Simulation summary

crystal & symmetry & method & remark & formation energy referenced to the I$\bar{4}$2m phases of BePbZn$_{2}$S$_{4}$ and BePbCd$_{2}$S$_{4}$ [meV/atom] \\
\hline
CdZnPbBeS$_{4}$ & I$\bar{4}$ & PBEsol & doubtful: the cell and its end members may not have kept one structure & -6.670 \\